Calculated properties

1. MgTe in F-43m: LDA (VWN) calculated smallest direct gap 2.191 eV [measured: band gap = 3.4 eV (zincblende, direct, low temperature)]
2. LiScNiSi in F-43m, +2.4% biaxial (001) strain at constant perpendicular cell length: r2SCAN (remark: without LO-TO splitting) highest zone-center phonon frequency 433 cm⁻¹